Computed values

With RPBE, we obtain for Cd substituting for Au in RbAu [Pm-3m] (1 in 16) (remark: doubtful) a net spin moment of the cell of 0.157 μB and a largest spin moment on one atom of 0.032 μB.
With PBE, we obtain for Zn_Cu in CuBa₂O₂Cl [#166] (1/4 substitution) a net spin moment of the cell of 0.984 μB and a largest spin moment on one atom of 0.252 μB.
With PBE, we obtain for Cl_O (site 3 of 10) in VTa₃O₁₀ [#6] (5% Cl doping) a net spin moment of the cell of 1 μB.
Calculations on Hf_Y in yttrium monoaluminate (YAlO₃) [#155] (1/8 substitution) with r²SCAN yield a net spin moment of the cell of 0.999 μB and a largest spin moment on one atom of 0.435 μB.
Calculations on neutral V_O (next to 2 Ta) in yttrium orthotantalate (YTaO₄) [#119] (30-atom supercell) with LDA (remark: doubtful) yield a net spin moment of the cell of 0.218 μB and a largest spin moment on one atom of 0.029 μB.
With r²SCAN, we obtain for neutral V_Sn in rutile tin(IV) oxide (24-atom supercell) a net spin moment of the cell of 4 μB and a largest spin moment on one atom of 0.574 μB.
With PBEsol+D3(BJ), we obtain for Ga_Si (site 4 of 4) in silicon(IV) oxide (SiO₂) [#1] (1/8 substitution) a net spin moment of the cell of 1 μB and a largest spin moment on one atom of 0.230 μB.
With PBEsol, we obtain for Te_Br in a sheet of nickel dibromide (NiBr₂) (1/24 substitution) a net spin moment of the cell of 22.99 μB and a largest spin moment on one atom of 1.357 μB.
With LDA, we obtain for Au substituting for Zn in ZnSiN2 [Cm] (under +3% of biaxial strain in the (11-20) plane (on the ordered crystal's own axes), 12.5% Au) (remark: doubtful) a net spin moment of the cell of 0.000 μB and a largest spin moment on one atom of 0.000 μB.
Calculations on a neutral Te vacancy (site 6 of 6) in MgMnTe2 [P3m1] (36-atom cell) with PBE yield a net spin moment of the cell of 45 μB and a largest spin moment on one atom of 4.307 μB.
With LDA, we obtain for a neutral P vacancy (next to 2 B) in Al5B2P7 [Cm] (28-atom cell) (remark: doubtful) a net spin moment of the cell of 0.005 μB and a largest spin moment on one atom of 0.001 μB.
With PBE+D3(BJ), we obtain for Te_Br (site 4 of 12) in Nb₂LiNaBr₁₂ [#7] (1/24 substitution) (remark: doubtful) a net spin moment of the cell of 0.111 μB and a largest spin moment on one atom of 0.044 μB.
Calculations on neutral V_Ti (site 2 of 2) in h-barium titanium oxide (30-atom supercell) with LDA+U (remark: doubtful) yield a net spin moment of the cell of 4 μB and a largest spin moment on one atom of 0.361 μB.
With PBEsol, we obtain for neutral V_N in w-boron nitride [#186] (36-atom supercell) a net spin moment of the cell of 0.968 μB and a largest spin moment on one atom of 0.279 μB.
With PBEsol, we obtain for Pb_Li (site 1 of 2) in NbTaLi₂O₆ [#146] (1/8 substitution) (remark: doubtful) a net spin moment of the cell of 0.045 μB and a largest spin moment on one atom of 0.008 μB.
Calculations on neutral V_Zn in ordered Mg₀.₅Zn₀.₅O [#115] (32-atom supercell) with PBE yield a net spin moment of the cell of 2 μB and a largest spin moment on one atom of 0.283 μB.
With LDA, we obtain for neutral V_N (next to 1 Ge and 2 Si) in ordered Ge₁.₅Si₁.₅N₄ [#146] (28-atom supercell) a net spin moment of the cell of 0.999 μB and a largest spin moment on one atom of 0.177 μB.
With AM05, we obtain for As_S in a sheet of gallium monosulfide (GaS) (doped with 12.5% arsenic, biaxially strained in-plane by +1.2%) a net spin moment of the cell of 0.998 μB and a largest spin moment on one atom of 0.392 μB.
Calculations on neutral V_Mg in ordered MgS₀.₅Se₀.₅ [#115] (32-atom supercell) with LDA yield a net spin moment of the cell of 2 μB and a largest spin moment on one atom of 0.440 μB.
With PBE, we obtain for Ge_P (site 5 of 5) in LiP₅ [#33] (1/20 substitution) a net spin moment of the cell of 1 μB and a largest spin moment on one atom of 0.142 μB.
With PBE+D3(BJ), we obtain for La_Ca in CaNa₂OF₂ [#123] ((001) biaxial strain ε_∥ = +1% (ordered-cell indexing), 1 of 4 sublattice sites) (remark: doubtful) a net spin moment of the cell of 0.339 μB and a largest spin moment on one atom of 0.080 μB.
Calculations on neutral Cuᵢ in GeSi₅C₆ [#156] (48-atom supercell) with PBEsol (remark: doubtful) yield a net spin moment of the cell of 0.026 μB and a largest spin moment on one atom of 0.001 μB.
Calculations on neutral V_N in disilicon dinitride oxide (Si₂N₂O) [#36] (30-atom supercell) with PBE+D4 yield a net spin moment of the cell of 1 μB and a largest spin moment on one atom of 0.442 μB.
Calculations on As_Te in Cd₅S₃SeTe [#160] (1/4 substitution) with PBEsol (remark: doubtful: the moment doesn't fit the electron count, so bands are partly filled on this k-mesh) yield a net spin moment of the cell of 0.561 μB and a largest spin moment on one atom of 0.116 μB.